Calculated properties

Ca<sub>2</sub>Pt<sub>2</sub>Al in Immm, +0.75% uniaxial strain along [001] / BLYP / N(E) within ~0.2 eV of E<sub>F</sub>: 0.431 states/eV per atom / strain-induced change in total energy: 0.395 meV per atom / uniaxial tensile stress (negative in compression): 0.607 GPa
Ta<sub>4</sub>VW in C2/m, +2.25% shear strain between [010] and [001] / vdW-DF2 / N(E) within ~0.2 eV of E<sub>F</sub>: 1.253 states/eV per atom
Sc2GaSb in Cmcm / DFT-PBEsol / N(E) within ~0.2 eV of E<sub>F</sub>: 0.520 states/eV per atom
Cs₂IrCl₂Br₄ in #139 / v2-sregTM / N(E) within ~0.2 eV of E<sub>F</sub>: 0.762 states/eV per atom / spin polarization near the Fermi level: -86.59 % / maximum spin magnetic moment on a single atom: 0.596 Bohr magnetons